Calculated properties

Within DFT (r2SCAN), rhombohedral MgHg3S2Te2 [R3m] is found to have a formation energy of -0.51 eV/atom.

InS [Fmm2] was studied in RPA@r²SCAN, where its formation energy equals -0.73 eV/atom. Experimentally, InS (Pnnm) has a formation enthalpy of -138.1 kJ/mol (298.15 K).

hexagonal ScIn3O6 [P-6m2] was studied in SCAN+rVV10, where its formation energy equals -2.33 eV/atom.

orthorhombic TaMoN2 [Cmc21] was studied in LAK (remark: doubtful: it includes the strain energy of another functional's geometry), where its formation energy equals -0.78 eV/atom.

hexagonal ordered W0.5Mo0.5C [P-6] was studied in DFT (r2SCAN), where its formation energy equals 0.05 eV/atom.

rhombohedral LaPdCuGa [R3m] was studied in MACE-MPA-0 (machine-learned potential), where its formation energy equals -0.59 eV/atom.

Within DFT-PBEsol, SrMgO2 [I41/amd] is found to have a formation energy of -2.59 eV/atom.

Within SCAN, half-Heusler HfPtGe [F-43m] is found to have a formation energy of -1.28 eV/atom.

Within hybrid DFT (HSE06), cubic Na2CdF6 [Fm-3m] is found to have a formation energy of -1.62 eV/atom.

Within r²SCAN+SOC, tetragonal BaPtZn3 [I4mm] is found to have a formation energy of -0.44 eV/atom.

cubic Mg2FeH6 [Fm-3m] was studied in DFT (LDA), where its formation energy equals -0.50 eV/atom. Experimentally, Mg2FeH6 (Fm-3m) has a formation enthalpy of -232.2 kJ/mol.

Within r²SCAN+D3(BJ), rhombohedral Ba3Zn3AsP2H3 [R3] (remark: doubtful: it includes the strain energy of another functional's geometry) is found to have a formation energy of -0.87 eV/atom.